{"compound": "the reaction N2H4* → 2 NH2* on Mo(110) precovered with 7.1 F per nm²", "system": "1.12 nm² cell", "method": "r2SCAN+rVV10//rev-vdW-DF2", "remark": "the same calculation in rev-vdW-DF2 missed its lab check on clean surfaces' barriers; the layer rearranges into a higher form than its reference, and a lower one may exist; any barrier to entering the layer is left out", "energy of the transition state relative to the gas-phase reactant [eV]": -1.48}
{"compound": "elementary step Si2H6* → SiH3SiH2* + H* on O-covered Ru(0001) with 11.8 preadsorbed O atoms per nm²", "system": "A = 1.02 nm²", "method": "RPBE//rev-vdW-DF2", "remark": "any barrier to entering the layer is left out", "energy of the transition state relative to the gas-phase reactant [eV]": 0.60}
{"compound": "the reaction BHF2* → BHF* + F* on Rh(111)", "method": "r2SCAN+rVV10//rev-vdW-DF2", "remark": "the same calculation in rev-vdW-DF2 missed its lab check; only an estimate, as no saddle converged; the slab's lower magnetic state isn't used; a reactant or product has no intact minimum", "energy of the transition state relative to the gas-phase reactant [eV]": -0.23}